DFT results

## TcO3 in P4/nmm
r²SCAN results
calculated density: 4.63 g/cm^3
ΔE vs. competing phases: 12 meV atom⁻¹
cohesive energy: 5.14 eV atom⁻¹
D(E_F): 0.25 per eV per atom

## orthorhombic HfOsGe in Ima2
r²SCAN results
calculated density: 15.05 g/cm^3
ΔE vs. competing phases: -90 meV atom⁻¹
cohesive energy: 6.79 eV atom⁻¹
D(E_F): 0.25 per eV per atom

## hexagonal BaAuIn in P6_3/mmc
r²SCAN results
calculated density: 7.96 g/cm^3
ΔE vs. competing phases: 67 meV atom⁻¹
cohesive energy: 3.29 eV atom⁻¹
D(E_F): 0.70 per eV per atom

## tetragonal CsCoF5 in P4/m
r2SCAN+U results
calculated density: 3.97 g/cm^3
ΔE vs. competing phases: 62 meV atom⁻¹